First-principles data

| Crystal | Space group | Case | Functional | Remark | Result |
|---|---|---|---|---|---|
| CZGSe (Cu2ZnGeSe4) | I-4 | (102) surface, Cu2ZnGeSe4-terminated, with Cu2ZnGeSe4 beneath, from the bulk band edges | hybrid DFT (HSE06) | - | electron affinity (EA) 4.61 eV |
| LaY0.25In0.75O3 | Pnma | chemically disordered alloy | DFT (r2SCAN) | - | mean nearest-neighbour Y–O distance 2.24 Å; mean nearest-neighbour In–O distance 2.18 Å |
| thallium bismuth ditelluride (TlBiTe2) | R-3m | Tl-site Pb, in the growth that favours it most | r2SCAN+rVV10 with HSE06 band edges | further charges may be stable | energy of formation for net charge +1 with the electron chemical potential at the VBM -0.20 eV; energy of formation for net charge 0 with the electron chemical potential at the VBM 0.46 eV |
| MgCdTe2 | R3m | Al on Mg's site | hybrid DFT (HSE06) | - | (0/+) CTL above the VBM 2.19 eV; donor ionization energy (0/+) 0.03 eV |
| HfZrO4 | P-1 | interstitial Zr | r2SCAN with HSE06 band edges | further charges may be stable | ZPL energy for hole capture by the +3 charge state 2.79 eV; d_FC (hole capture, initial charge state +3) 0.90 eV; emission maximum assuming radiative hole capture by a center of charge +3 1.89 eV; photoluminescence linewidth at 300 K for recombination of a valence-band hole with the defect in charge state +3 0.62 eV |
| Nd2Co(SO4)2(TeO3)2 | P-1 | (001) surface, ending in half a plane of Co over O | r2SCAN+U | 4f moments left out | magnetic moment within the atomic spheres of the uppermost Co atoms 2.41 Bohr magnetons |
| YSc5N6 | C2/m | Sc-site Cr, site 4h at 0 0.17 0.5 | r2SCAN with HSE06 band edges | - | N_unpaired (q = +3) 0.00; N_unpaired (q = +2) 1; N_unpaired (q = +1) 2; N_unpaired (q = 0) 3 |
| BiOSe (103) | I4/mmm | terminated by half a layer of Bi, with OSe beneath, from the bulk band edges | hybrid DFT (HSE06) | - | electron affinity (EA) 4.37 eV |
| ordered Mg0.5Hg0.5S | P3m1 | antisite S on the Hg sublattice, in the growth that favours it most | r2SCAN with HSE06 band edges | further charges may be stable | energy of formation for net charge +3 with the electron chemical potential at the VBM 0.69 eV; energy of formation for net charge +2 with the electron chemical potential at the VBM 0.33 eV; energy of formation for net charge +1 with the electron chemical potential at the VBM 0.93 eV; energy of formation for net charge 0 with the electron chemical potential at the VBM 1.85 eV; energy of formation for net charge -1 with the electron chemical potential at the VBM 3.37 eV; energy of formation for net charge -2 with the electron chemical potential at the VBM 4.72 eV |
| LiSiB6 | Cmce | (010) surface, ending in Li over Si | DFT (r2SCAN) | - | directionally averaged tensile surface stress 0.1 N/m |
| cuspidine-type Pr4Ga2O9 | - | Pr-site Mg, site 4e at 0.17 0.62 0.57 | r2SCAN with HSE06 band edges | - | emission linewidth at 300 K for electron capture by the 0 charge state 0.75 eV |
| SrCu2O4 | I41/a | O-site C, in equilibrium with the phases into which the crystal would decompose | r2SCAN with HSE06 band edges | further charges may be stable | ΔH_f (E_F = E_VBM + E_g/2) 5.94 eV |
| alpha-trisilicon tetranitride | P31c | N-site P, site 6c at 0.0 0.69 0.04 | r2SCAN with HSE06 band edges | - | N_unpaired (q = +2) 0.00; N_unpaired (q = +1) 1; N_unpaired (q = 0) 0.00; N_unpaired (q = -2) 0.00 |
| Ca2NbN3 (11-1) | C2/c | terminated by half a layer of Ca2N2, with CaNb beneath, from the bulk band edges | hybrid DFT (HSE06) | - | VBM depth below vacuum 3.42 eV |
| zinc-blende SiGe | F-43m | C on Si's site next to interstitial H, an ordered alloy | hybrid DFT (HSE06) | C_Si–H_i(-1) can rearrange into a lower defect; C_Si–H_i can rearrange into a lower defect; C_Si(0) can rearrange into a lower defect | binding energy of the complex (positive if bound) for Fermi energy at the conduction band edge 0.82 eV |
| PtSe (101) | P42/mmc | Se-terminated, with 2 Pt beneath | DFT (r2SCAN) | - | E_vac − E_F 5.38 eV |
| Ba2Ge2Te5 (100) | Pna21 | terminated by 2 Te, with Ba beneath, from the bulk band edges | r2SCAN+rVV10 | - | VBM depth below vacuum 4.40 eV |
| 3C-carborundum | - | Zr_{i} migration, +2 charge state | hybrid DFT (HSE06) | If the spin changes on the way, to 2 unpaired electrons, the barrier in r2SCAN could be as low as 1.84 eV; this method missed its lab check | migration energy E_m for 3D transport 1.99 eV |
| MgAlO(PO4) | P21/c | (100) surface, ending in Mg over O | DFT (r2SCAN) | - | occupied surface-state energy relative to the VBM 1.14 eV; bulk CBM minus lowest unoccupied surface-state energy 0.40 eV; directionally averaged tensile surface stress -0.7 N/m |
| Fe(SeO3)F (010) | P21/c | terminated by F (out of O2F), with half a layer of Fe, Se, O, O2F, 2 O (out of O2F) and O beneath, from the bulk band edges | r2SCAN+U | - | VBM depth below vacuum 8.51 eV |
| aluminium nitride (AlN) | - | complex formed by Al-site Y and Al-site Ca | hybrid DFT (HSE06) | shallow levels aren't counted | max. stable charge state 1 e; lowest stable charge state -1 e |
| Ti3AuH3 (100) | Pm-3n | Ti2AuH2-terminated, with TiH beneath and, on the other side, TiH-terminated, with Ti2AuH2 beneath | DFT (r2SCAN) | - | γ_avg 2.14 J m-2; mean tensile surface stress averaged over in-plane directions 1.4 N/m |
| SrGeTeO6 | P312 | O-site N, in the growth that favours it most | r2SCAN with HSE06 band edges | - | energy of formation for net charge +3 with the electron chemical potential at the VBM 0.83 eV; energy of formation for net charge +2 with the electron chemical potential at the VBM 1.32 eV; energy of formation for net charge 0 with the electron chemical potential at the VBM 4.06 eV; energy of formation for net charge -1 with the electron chemical potential at the VBM 7.20 eV |
| witherite (BaCO3) | Pnma | interstitial Li, in the growth that favours it most | r2SCAN with HSE06 band edges | further charges may be stable | ΔH_f (E_F = E_VBM + E_g/2) 0.19 eV |